{"compound": "diffusion of the Cu vacancy along the coincidence interface of Al-terminated θ-CuAl2(001) with TiN(001)", "system": "matched at 1:4 surface cells, rotated by 0°, TiN strained by 0.3% and 0.3%", "method": "RPBE", "remark": "the same calculation in r2SCAN missed its lab check; an idealized interface", "segregation energy from the same defect in bulk CuAl2 (negative if bound) [eV]": 0.08}
{"compound": "diffusion of the Cu self-interstitial along the (211) twin boundary in θ-CuAl2", "method": "PBEsol", "remark": "not checked against measurements", "segregation energy from the same defect in bulk CuAl2 (negative if bound) [eV]": -0.78}